DFT results

Formula, Symmetry, System, Method, Remark, Result
CoTi2Se4(001), "C2/m, monoclinic", 10.7 Å film, PBEsol, -, surface energy 1.34 J/m²
Rb2HgO2, "I4/mmm, tetragonal", "substitutional N on the O site, 1 in 18", vdW-DF-C09, -, total magnetization of the cell 1 μ_B; largest single-site spin moment (m_max) 0.834 μ_B
TiAg2Cu3Al4, Cm, -, PBEsol, -, lattice constant a 13.02 Å; lattice parameter b 4.128 Å; lattice parameter c 6.404 Å
Sc2TiSnN, P4/mmm, "As substituting for N, 1 in 6", r2SCAN+D3(BJ), -, substitutional energy 3.79 eV
Mg2TiIr5B2, "P4/mbm, tetragonal", "substitutional Cu on the Ir site (4-fold site), 1 in 20", r²SCAN, doubtful, substitutional energy 1.27 eV
MoSi2C3, P63mc, "neutral C-on-Si antisite (site 1 of 2), 48-atom cell, from the pure elements", PET-OMAD-S (machine-learned potential), -, E_form 3.43 eV
AlB2-type TiB2, P6/mmm, "Pb substituting for Ti, 25% Pb", WC, -, density of states within about 0.4 eV of the Fermi energy 0.295 states/eV per atom
Y2Hf3Zn2, "R3m, rhombohedral", "substitutional Al on the Zn site (next to 4 Hf, 4 Y and 3 Zn), 1 in 8", HSE06, doubtful: it includes the strain energy of another functional's geometry, substitutional energy -0.18 eV
ZrTaCSn, P-3m1, -, HISS, -, density of states within about 0.4 eV of the Fermi energy 0.296 states/eV per atom
RhPt5, Cmmm, "(100) surface, 9.7 Å film", r²SCAN, -, calculated band-gap energy 0.00 eV
Y8GeAs3Te3, "R-3m, rhombohedral", -, MS1, -, density of states within about 0.4 eV of the Fermi energy 0.392 states/eV per atom
CaMgPt2Al, I-4m2, "(100) surface, 10.2 Å film", r2SCAN+D3(BJ), doubtful: it includes the strain energy of another functional's geometry, surface energy 1.40 J/m²
Nb6MoRu, Pm-3, -, HSE06, -, density of states within about 0.4 eV of the Fermi energy 0.775 states/eV per atom
Nb2V3Al, "R-3m, rhombohedral", -, mBEEF, -, density of states within about 0.4 eV of the Fermi energy 1.053 states/eV per atom
Mg7In, "C2/m, monoclinic", "neutral In-on-Mg antisite defect (next to 2 In and 10 Mg), 32-atom cell", TASK, -, density of states within about 0.4 eV of the Fermi energy 0.342 states/eV per atom
MgPb2I6, "C2/m, monoclinic", "two-dimensional structure, 3 layers", SCAN+rVV10, -, ionization energy 6.36 eV
Ni3N (trinickel nitride), "P6_322, hexagonal", "substitutional S on the N site, 16.7% S", HISS, -, density of states within about 0.4 eV of the Fermi energy 0.300 states/eV per atom
ZrPt5Zn4, "P4/mmm, tetragonal", -, r2SCAN+SOC, -, calculated band-gap energy 0.00 eV
Zn2ZrTi3O10, Cm, -, PBEsol, doubtful, electron band mass 2.69 m_e
Nb2FeGa3, P63/mmc, "(10-10) surface, 4.4 Å film", HISS, -, calculated band-gap energy 0.00 eV
Fe2Pt3(010), "Fdd2, orthorhombic", 6.5 Å film, PBEsol, -, vacuum work function 4.85 eV
In2Al3P2As3, Imm2, "(100) surface, 8.1 Å film", r²SCAN, -, E_vac − E_CBM 4.01 eV
MnCo5Ga4, "P4/mmm, tetragonal", -, PBEsol, -, net magnetic moment μ 0.47 μ_B/atom
SmAuBi2, P4/nmm, "(100) surface, 4.6 Å film", PET-OMat-S (machine-learned potential), -, surface energy 0.40 J/m²
K2CdSiTe4, "I-42m, tetragonal", -, revTPSS, -, electron band mass 0.37 m_e
Bi4As2S3, "P-3m1, trigonal", "substitutional Se on the S site (3-fold site), 1 in 12", DD-RSH-CAM+SOC, -, calculated energy gap between occupied and unoccupied states 0.067 eV
Rh8Sn(001), "I4/mmm, tetragonal", 5.8 Å film, r2SCAN+D3(BJ), -, vacuum work function 4.92 eV
Sn3BiTe4(10-10), "R-3m, rhombohedral", 6.6 Å film, SOGGA, -, vacuum work function 4.01 eV
YbCu4Cd, "F-43m, cubic", "neutral vacant Cd site, 24-atom cell", r²SCAN, doubtful, density of states within about 0.4 eV of the Fermi energy 2.118 states/eV per atom
Fe2CoNi3, Cmmm, "neutral Co vacancy, 36-atom cell, from the pure elements", r²SCAN, -, E_form 1.85 eV
Co3Si3Ge, "Cm, monoclinic", -, PBEsol, -, E_form -0.39 eV per atom
Ga2AlPAs2(010), "Imm2, orthorhombic", 11.9 Å film, HLE16, -, calculated smallest direct gap 2.088 eV